Calculations on an oxygen vacancy near the a-SiO2/β-Ga2O3(-201) interface (1.7 Å into β-Ga2O3 from interface 1, site bonded to 3 Ga) with TASK (remark: one site in one model; a nearby site is lower; a lower state of another sort isn't counted; not converged with the cell's size; the same calculation in HSE06 missed its lab check) yield a (+2/0) CTL referenced to the VBM of β-Ga2O3 of 2.41 eV.
With hybrid DFT (HSE06), we obtain for O interstitial near the a-Al2O3/β-Ga2O3(-201) interface (0.7 Å into the β-Ga2O3 from interface 1, bonded to 1 Al + 1 Ga + 1 O at charge +1, bonded to 3 Al at charge -2) (remark: one site in one model; this method missed its lab check) a (+1/0) CTL referenced to the VBM of β-Ga2O3 of 1.29 eV, a transition level below conduction band of β-Ga2O3 (+1/0) of 2.91 eV, a +1/0 trap level above the valence band edge of amorphous Al2O3 of 0.60 eV and a CTL (+1/0) depth below the a-Al2O3 CBM of 4.83 eV.